Computed values

| compound | system | functional | remark | result |
|---|---|---|---|---|
| α-gallium nitride | Mo_{Ga} defect, charge +2, spin 1/2, about Cs symmetry, nucleus: Mo with 4 N at 1.90 to 1.93 Å, part of the defect and with the most spin | DD-PBE0 on HSE06 geometries | transition-metal guests' couplings missed their lab check; the orbital term is left out, and may be large | isotropic ⁹⁵Mo hyperfine coupling a 66.4 MHz; molybdenum-95 axial hyperfine coupling b (A∥ = a + 2b) 29.8 MHz |
| third intermediate in the aqueous cleavage of the Si-N bond of Si(NHSiH3)2(OH)-NHSiH3 (a cluster model of silicon nitride) by HO2⁻ (keeping its O-O bond) | 3 further explicit waters, etchant at 1 mol/L, associative path; at this point: adduct | ωB97M-V/SMD//B3LYP-D4 | - | Si–N(leaving group) Wiberg bond index 0.36; intrinsic atomic orbital (IAO) charge on the Si center 1.74 e; IAO charge q(N) of the leaving atom -0.94 e |
| amorphous In-Zn mixed oxide with a molar In-to-Zn ratio of 1:3 | O atom (bonded to 4 Zn; 2.90 Å from the defect) at an O vacancy holding one H (charge +1; as H on metal; the missing O was bonded to 1 In and 3 Zn; nearest metals Zn at 1.7 Å, Zn at 2.2 Å, In at 2.2 Å, Zn at 2.5 Å and Zn at 3.2 Å) | HSE06 on r2SCAN geometries | such values missed their lab check; a learned potential made the glass | ¹⁷O QCC (C_Q) -2.76 MHz |
| bare cubic TaN(100), distorted | surface Ta atom (bonded to H and 5 N; 0.7 Å below the adsorbate-free surface's top heavy atom; one of 2 alike) beside intact adsorbed B2H6, coverage 0.65 per nm² | r2SCAN on r2SCAN+rVV10 geometries | the thin slab distorts; the surface is metastable, as it has a lower form; at best metastable, as a reacted form is lower | Bader effective charge of tantalum in the ground state 1.77 e; Bader charge of Ta with the core hole (hole charge included) 1.27 e |